First-principles data

| Formula | Symmetry | System | Functional | Remark | Result |
|---|---|---|---|---|---|
| monoclinic CsScTe2 (cesium scandium telluride) | C2/c, no. 15 | - | PET-OMAD-S (machine-learned potential) | - | volume 43.4 Å³/atom |
| tetragonal Hg2GeTe4 | I-4, no. 82 | - | DFT (r2SCAN) | - | volume 33.6 Å³/atom |
| tetragonal UNI | P4/nmm, no. 129 | - | rVV10+SOC | doubtful | calculated bandgap 0.00 eV |
| tetragonal HfSn3O8 (hafnium tin oxide) | P-4m2, no. 115 | -1.5% strain applied along the [001] axis | WC | - | calculated bandgap 2.24 eV |
| tetragonal Al8NP7 | P-4m2, no. 115 | - | revTPSS | doubtful: it includes the strain energy of another functional's geometry | E_form -0.61 eV/atom |
| rhombohedral ZrSSe | R-3m, no. 166 | - | HSE06+D3(BJ) | - | volume 22.9 Å³/atom |
| tetragonal NaAg2Cl3 (sodium silver chloride) | I4/mmm, no. 139 | - | PET-OMat-S (machine-learned potential) | - | lowest zone-centre optic mode frequency (negative when imaginary) 32.43 cm-1 |
| rhombohedral La-Ni-Cu compound LaNiCu2 | R-3m, no. 166 | - | mBEEF | - | E_form -0.17 eV/atom |
| monoclinic ScBiO4 (scandium bismuth oxide) | P2/c, no. 13 | - | DFT (PBEsol) | - | m_e* 0.35 m₀ |
| orthorhombic ordered Ba0.25Sr0.5Ca0.25Se | Cmmm, no. 65 | (010) in-plane biaxial strain of +1.5%, no out-of-plane cell relaxation | TPSSh | - | calculated lowest direct band-gap energy E_dir 2.792 eV |
| orthorhombic Mo2N (molybdenum nitride) | Pmmn, no. 59 | - | DFT (PBEsol) | - | λ 0.400; electronic mean free path ℓ at 300 K 6.032 nm |
| tetragonal Ba3SiSe5 | I4/mcm, no. 140 | - | DFT (r2SCAN) | - | static dielectric constant 16.6 |
| CuAsS | P-3m1 | - | DFT-LDA | - | electronic DOS in a window of about ±0.2 eV centered on the Fermi energy 0.266 states/eV per atom |
| zincblende MgSe | F-43m, no. 216 | +2.4% isotropic strain within the (111) plane | DFT (PBEsol) | - | strain energy 7.494 meV/atom; direction-averaged in-plane stress σ_ip (positive for tension) 1.909 GPa |
| monoclinic Sr2Sb2O5 | C2/m, no. 12 | - | DFT-LDA | doubtful: it relaxed to a cell whose proportions differ from the given one's by over 8% | calculated bandgap 1.19 eV |
| Fr2CsH3 | I4/mmm | on the lattice of Fr2RbH3 | DD-r2SCANH | - | calculated lowest direct band-gap energy E_dir 4.086 eV |
| LaYMo2N6 | Amm2 | -2.25% biaxial strain in the (010) plane | DFT (r2SCAN) | - | volume 14.0 Å³/atom |
| orthorhombic V-Os compound V5Os | Cmmm, no. 65 | - | MACE-MPA-0 (machine-learned potential) | - | G_H 86.03 GPa; Young's modulus E in the Hill approximation 231.6 GPa; Poisson's ratio (Hill) 0.346; v_L (polycrystal) 6.351 km/s; v_t (polycrystal) 3.081 km/s; Debye temperature from elastic wave velocities 432.0 K |
| orthorhombic WTi2C3 (tungsten titanium carbide) | Amm2, no. 38 | - | hybrid DFT (HSE06) | - | calculated bandgap 0.00 eV |
| orthorhombic ordered Ta0.5Nb0.5F4 | Cmmm, no. 65 | - | optB86b-vdW | - | E_form -3.00 eV/atom |
| cubic Mg-Pt-Ag compound MgPt6Ag | Fm-3m, no. 225 | - | WC | - | calculated bandgap 0.00 eV |
| orthorhombic SrYAuSeTe2 | Cmcm, no. 63 | - | r2SCAN+D3(BJ)-ATM | doubtful | m_e* 0.84 m₀ |
| tetragonal TlAgS (thallium silver sulfide) | P4/nmm, no. 129 | - | r2SCAN+rVV10 | - | highest Gamma-point phonon wavenumber of the calculated cell 237.0 cm-1 |
| AuMn2Zn | I-4m2 | - | DFT (PBEsol) | not the ground state; without LO-TO splitting | top zone-centre optical mode 254 cm-1 |